First-principles data

Calculations on Sb<sub>4</sub>TeSe<sub>3</sub>Br<sub>4</sub> (P3m1) with LDA yield a hole effective mass m<sub>h</sub>* harmonically averaged over directions of 0.491 m₀.

With AM05, we obtain for YTiGe (P4/nmm) an average DOS within approximately ±0.2 eV of the Fermi level of 1.061 states/eV per atom.